Simulation summary

crystal, space group, case, functional, remark, result
cubic ordered Ga0.25Al0.75P, P-43m, "gallium-site rhodium, chemically ordered alloy", DFT-r2SCAN, this charge state isn't settled, "Rh–P nearest-neighbour bond length for charge 0 2.33 Å; distance of the Rh atom from the lattice site, charge 0 0.00 Å"
cubic ordered Ga0.75Al0.25P, P-43m, "aluminum-site rhodium, chemically ordered alloy", DD-RSH-CAM, -, "Rh–P nearest-neighbour bond length for charge -2 2.30 Å; distance of the Rh atom from the lattice site, charge -2 0.20 Å"